Calculated properties

HSE gives the point defect Sn$_{S}$ in Ge$_4$Se$_3$S in #2 (ordered phase of the alloy) (remark: a lower state may be missing; a charge may not be stable) an emission linewidth at 300 K for hole capture by the -1 charge state of 0.25 eV.